Simulation summary

| Formula | Symmetry | Case | Theory | Result |
|---|---|---|---|---|
| TaW$_2$ZrSeS$_7$ | Pm, No. 6 | - | LDA | density of states within about 0.4 eV of the Fermi level 0.479 states/eV per atom |
| Ti12AlIn3N4 | Im-3m | C substituting for N, 25% C | rSCAN | density of states within about 0.4 eV of the Fermi level 0.915 states/eV per atom |
| MgInAl$_{10}$ | C2/m, No. 12 | - | PBEsol | density of states within about 0.4 eV of the Fermi level 0.379 states/eV per atom; energy of mixing from InAl5 and MgAl5 in the P2/m structure -9.925 meV/atom |
| PbSiGe$_2$ | P$\bar{4}$m2, No. 115 | - | r²SCAN | density of states within about 0.4 eV of the Fermi level 0.071 states/eV per atom |
| C15 HfFe2 | Fd-3m | - | SCAN | density of states within about 0.4 eV of the Fermi level 0.526 states/eV per atom; spin polarisation near the Fermi level -8.57 %; largest spin moment on one atom 2.241 μB |
| CuInGe2O6 | R3 | - | LDA | density of states within about 0.4 eV of the Fermi level 0.085 states/eV per atom |
| niobium subcarbide | P$\bar{3}$m1, No. 164 | point defect N$_\text{C}$, x_N = 11.1% | PBEsol | density of states within about 0.4 eV of the Fermi level 0.470 states/eV per atom |
| Ti$_8$C$_5$ | R$\bar{3}$m, No. 166 | point defect Se$_\text{C}$ (site 3 of 3), 1/10 substitution | PBEsol | density of states within about 0.4 eV of the Fermi level 0.488 states/eV per atom |
| WGeSi | I4mm, No. 107 | point defect Vac$_\text{Si}^{0}$, cell size N$_{atoms}$ = 27 | PBE | density of states within about 0.4 eV of the Fermi level 0.361 states/eV per atom |
| VNbO$_4$ | Cmmm, No. 65 | - | PBEsol | density of states within about 0.4 eV of the Fermi level 0.542 states/eV per atom; spin polarisation near the Fermi level 81.05 %; largest spin moment on one atom 1.450 μB |
| Hf$_5$GaSn$_3$ | P6$_3$/mcm, No. 193 | - | PBE | density of states within about 0.4 eV of the Fermi level 0.546 states/eV per atom |
| Ni$_4$As$_3$Se$_5$ | R3, No. 146 | point defect Mg$_\text{Ni}$ (next to 3 As and 3 Se), 1/8 substitution | PBE | density of states within about 0.4 eV of the Fermi level 0.469 states/eV per atom |